First-principles data

| Compound | Symmetry | System | Method | Work function [eV] |
|---|---|---|---|---|
| Ti1 W2(110) | I4/mmm, #139 | 11.1 Å film | HSE12s | 4.88 |
| Co1 Pd1(11-20) | P-6m2, #187 | 4.0 Å film | PBEsol | 4.76 |
| C1 Ga1 Mo2(11-20) | R3m, #160 | 9.0 Å film | PBEsol | 4.15 |
| MnIr2Al4 | - | (0001) film, about 13 Å thick (on the ordered crystal's own axes) | r2SCAN | 4.17 |
| Ag1 Al1 Cu5 Pt1(11-20) | R3m, #160 | 10.4 Å film | MS-B86bl | 4.66 |
| As2 Ca1 La2(100) | P4/mbm, #127 | 8.0 Å film | HSE06 | 2.97 |
| Al5 Ru6 W1(010) | Cmmm, #65 | 6.3 Å film | r2SCAN | 4.69 |
| D03 Ta3W(110) | - | 6.9 Å film | r2SCAN | 4.87 |
| Cu1 Hf1 Pd1(110) | P4/mmm, #123 | 4.7 Å film | vdW-DF-C09 | 4.05 |
| In1 Pd3 Sn2(110) | Cmcm, #63 | 12.2 Å film | AM05 | 4.07 |
| Ir1 Ta1(110) | I41/amd, #141 | 9.6 Å film | mBEEF | 3.93 |
| AgTeSe4 | P2/c | (110) surface, 4.0 Å film | HSE06 | 5.20 |
| Au1 Ge2 La1 Pd1(100) | P4/nmm, #129 | 8.8 Å film | r2SCAN | 4.06 |
| Cu3Au-type Pd3Sn(311) | - | 7.2 Å film | PBEsol | 4.65 |
| Ir1 O4 Ru1(110) | I41md, #109 | 8.9 Å film | r2SCAN+rVV10 | 5.94 |
| RuPdP | F-43m | (110) surface, 7.8 Å film | PBEsol | 4.80 |
| Nb1 Ru5 Si4(110) | P4/mmm, #123 | 4.1 Å film | PBEsol | 4.74 |
| Al7 La6(10-11) | R-3m, #166 | 14.9 Å film | BLYP | 1.92 |
| Fe1 Ir2 Pt1(100) | I-4m2, #119 | 3.8 Å film | PBEsol | 5.20 |
| Mo1 Ta1 W2(010) | Immm, #71 | 4.5 Å film | PBEsol | 4.60 |
| Ba1 Ge2 In4(001) | P42/mnm, #136 | 11.2 Å film | PBEsol | 3.82 |
| Ti1 V2 | - | (10-10)-oriented film, about 13 Å thick, with Zn for the outermost V | optB88-vdW | 3.68 |
| L1₂-ordered Pd3Ag(111) | - | 11.3 Å film | HSE06 | 5.08 |
| Pd4Te | P-421c | (001) surface, 5.7 Å film | PBEsol | 4.77 |